First-principles data

Crystal	Space group	Theory	Result
Ru₃Rh	#194	DFT-r2SCAN	(ρλ)_max (worst transport axis) 6.04 ×10⁻¹⁶ Ω m²
HfNi15Zn4	P4/mmm	DFT-r2SCAN	(ρλ)_max (worst transport axis) 36.8 ×10⁻¹⁶ Ω m²; spin polarisation of the current 23 %
TaAlB	#63	DFT-r2SCAN	(ρλ)_max (worst transport axis) 37.7 ×10⁻¹⁶ Ω m²
Ba5Zn	C2/m	DFT-r2SCAN	(ρλ)_max (worst transport axis) 60.3 ×10⁻¹⁶ Ω m²; spin polarisation of the current 4 %
Ca₂PtInO₆	#14	DFT-r2SCAN	(ρλ)_max (worst transport axis) 55.4 ×10⁻¹⁶ Ω m²; spin polarisation of the current -54 %
Ba₂Cu₂Ga	#71	DFT-r2SCAN	(ρλ)_max (worst transport axis) 24.0 ×10⁻¹⁶ Ω m²
La₂Rh₄As₃P	#115	DFT-r2SCAN	(ρλ)_max (worst transport axis) 44.3 ×10⁻¹⁶ Ω m²
Zr₃GaAl₃	#12	DFT-r2SCAN	(ρλ)_max (worst transport axis) 29.0 ×10⁻¹⁶ Ω m²
In₂GaSn₂	#12	DFT-r2SCAN	(ρλ)_max (worst transport axis) 9.81 ×10⁻¹⁶ Ω m²
Ni₉GaSb₂	#123	DFT-r2SCAN	(ρλ)_max (worst transport axis) 37.8 ×10⁻¹⁶ Ω m²
LaZn₂Ge	#123	DFT-r2SCAN	(ρλ)_max (worst transport axis) 14.1 ×10⁻¹⁶ Ω m²
Sc₂Cr₄Co₃C₃	#15	DFT-r2SCAN	(ρλ)_max (worst transport axis) 51.7 ×10⁻¹⁶ Ω m²; spin polarisation of the current -51 %
ScZrZn₆	#38	DFT-r2SCAN	(ρλ)_max (worst transport axis) 20.9 ×10⁻¹⁶ Ω m²
Pd₅Bi	#12	DFT-r2SCAN	(ρλ)_max (worst transport axis) 19.7 ×10⁻¹⁶ Ω m²
Sc₂Ru₅B₂Sb	#127	DFT-r2SCAN	(ρλ)_max (worst transport axis) 28.1 ×10⁻¹⁶ Ω m²
Ag5AsSe6	C2/m	DFT-r2SCAN	(ρλ)_max (worst transport axis) 21.2 ×10⁻¹⁶ Ω m²
Zr2MoNi	P4/mmm	DFT-r2SCAN	(ρλ)_max (worst transport axis) 14.4 ×10⁻¹⁶ Ω m²
AuSn4Te2Se	P2/m	r2SCAN+rVV10	(ρλ)_max (worst transport axis) 20.1 ×10⁻¹⁶ Ω m²
Sc6FeTe2	P-62m	DFT-r2SCAN	(ρλ)_max (worst transport axis) 42.5 ×10⁻¹⁶ Ω m²; spin polarisation of the current 17 %
PdPtSb	#129	DFT-r2SCAN	(ρλ)_max (worst transport axis) 11.4 ×10⁻¹⁶ Ω m²
CaCu₆As₂	#123	DFT-r2SCAN	(ρλ)_max (worst transport axis) 15.2 ×10⁻¹⁶ Ω m²
TiPt₃Ga	#15	DFT-r2SCAN	(ρλ)_max (worst transport axis) 33.7 ×10⁻¹⁶ Ω m²
YCuPO	#129	DFT-r2SCAN	(ρλ)_max (worst transport axis) 234 ×10⁻¹⁶ Ω m²
Ba₂Pd₂Ga	#71	DFT-r2SCAN	(ρλ)_max (worst transport axis) 59.4 ×10⁻¹⁶ Ω m²